Calculated properties

ωB97M-V/C-PCM//B3LYP-D4 predicts that the aqueous cleavage of the Si-O bond of SiF2-O in the ring SiF2O(SiH2O)2 (a cluster model of strained SiO2) by F⁻ (3 extra explicit H2O, [etchant] = 1 M, associative pathway) (remark: this method missed its lab check; the change with temperature is unreliable) has a log10 of the reaction rate per bond in 1/s from the Eyring equation at 80 °C with 1 M etchant of 6.4.
ωB97M-V/C-PCM//B3LYP-D4 predicts that the aqueous cleavage of the Ge-F bond of [GeF5-F]²⁻ by acid hydrolysis with H3O⁺ (dissociative route in 1 M etchant with 3 extra explicit solvent waters) (remark: this method missed its lab check; the change with temperature is unreliable) has a log10 of the reaction rate per bond in 1/s from the Eyring equation at 80 °C with 1 M etchant of 3.9 and a log10 of the reaction rate per bond in 1/s from the Eyring equation at 160 °C with 1 M etchant of 3.8.
PBE0-D3(BJ)/SMD//B3LYP-D4 predicts that the wet-etch reaction in which aqueous F⁻ breaks the Si-Si bond of silicon modeled as a SiF₃-SiH₃ cluster (3 extra explicit H2O, [etchant] = 1 M, associative pathway) (remark: this method missed its lab check; the change with temperature is unreliable) has a log10 of the reaction rate per bond in 1/s from the Eyring equation at 80 °C with 1 M etchant of 1.3.
ωB97M-V/C-PCM//B3LYP-D4 predicts that the aqueous cleavage of the Si-O bond of Si(OH)F2-OH by acid hydrolysis with H3O⁺ (3 further explicit waters, etchant at 1 mol/L, associative path) (remark: this method missed its lab check; the change with temperature is unreliable; probably too high, as the hydronium must stay beside the bond) has a log10 of the reaction rate per bond in 1/s from the Eyring equation at 80 °C with 1 M etchant of 1.7 and a log10 of the reaction rate per bond in 1/s from the Eyring equation at 160 °C with 1 M etchant of 2.0.
LC-ωPBE-D3(BJ)/SMD//B3LYP-D4 gives the aqueous cleavage of the Si-Si bond of SiH3-SiH3 (a cluster model of silicon) by water (helped by ethylenediamine) (3 extra explicit H2O, [etchant] = 1 M, associative pathway) (remark: this method missed its lab check; the change with temperature is unreliable) a log10 of the reaction rate per bond in 1/s from the Eyring equation at 80 °C with 1 M etchant of 0.1.
r²SCAN-D4/SMD//B3LYP-D4 predicts that the aqueous cleavage of the Si-O bond of Si(CH3)3-OSi(OH)3 (a cluster model of a silylated oxide or low-k film) by HF (3 extra explicit H2O, [etchant] = 1 M, associative pathway) (remark: this method missed its lab check; the change with temperature is unreliable) has a log10 of the reaction rate per bond in 1/s from the Eyring equation at 80 °C with 1 M etchant of -5.1.
ωB97M-V/C-PCM//B3LYP-D4 predicts that Si-O scission by OH⁻ (aqueous, HSQ cluster model SiH₂(OSiH₃)-OSiH₃) (3 extra explicit H2O, [etchant] = 1 M, associative pathway) (remark: this method missed its lab check; the change with temperature is unreliable) has a log10 of the reaction rate per bond in 1/s from the Eyring equation at 80 °C with 1 M etchant of 4.9.
PBE0-D3(BJ)/SMD//B3LYP-D4 predicts that the aqueous-phase F⁻ attack that cleaves the Si–N bond of the SiN_x model cluster Si(NH₂)₃-NHSiH₃ (3 extra explicit H2O, [etchant] = 1 M, associative pathway) (remark: this method missed its lab check; the change with temperature is unreliable; ωB97M-V's Si-N barriers are far below those from measured etch rates) has a log10 of the reaction rate per bond in 1/s from the Eyring equation at 80 °C with 1 M etchant of -1.5.
r²SCAN-D4/SMD//B3LYP-D4 gives the reaction of the silicon oxynitride model cluster Si(OSiH₃)₂(NH₂)-NHSiH₃ with aqueous OH⁻ to break the Si–N bond (3 extra explicit H2O, [etchant] = 1 M, associative pathway) (remark: this method missed its lab check; the change with temperature is unreliable; probably overstates the barrier, as another protonated group would leave first; ωB97M-V's Si-N barriers are far below those from measured etch rates) a log10 of the reaction rate per bond in 1/s from the Eyring equation at 80 °C with 1 M etchant of 4.6.
r²SCAN-D4/SMD//B3LYP-D4 predicts that the aqueous-phase reaction of OH⁻ and N(CH₃)₄⁺ with the silicon cluster model SiH₂(SiH₃)-SiH₃ that breaks the Si–Si bond (3 more waters included explicitly, 1 mol dm⁻³ etchant with its components already associated, proceeds associatively) (remark: this method missed its lab check; the change with temperature is unreliable) has a log10 of the per-bond transition state theory rate in s⁻¹ at 80 °C with 1 M preformed etchant complex of 2.7.
ωB97M-V/C-PCM//B3LYP-D4 gives the aqueous cleavage of the Si-O bond of Si(OH)2-O in the ring Si(OH)2O(Si(OH)2O)2 (a cluster model of strained SiO2) by OH⁻ (3 further explicit waters, etchant at 1 mol/L, associative path) (remark: this method missed its lab check; the change with temperature is unreliable) a log10 of the reaction rate per bond in 1/s from the Eyring equation at 80 °C with 1 M etchant of 3.6.
ωB97M-V/C-PCM//B3LYP-D4 predicts that H₃O⁺-assisted cleavage of the Y–O bond by HF in water for the YCl₂(H₂O)-OY(OH)₂(H₂O) cluster model of Y₂O₃ (route starting with metal binding of the new group, in 1 M pre-associated etchant with 3 extra explicit solvent waters) (remark: this method missed its lab check; the change with temperature is unreliable; the metal has fewer neighbors than in many solids, so may react far more easily than its film; the metal may hold too few waters; ωB97M-V's barriers on metals are below measured ones; forms with a further bridge, which can be much lower, were left out) has a log10 of the per-bond transition state theory rate in s⁻¹ at 80 °C with 1 M preformed etchant complex of 1.9.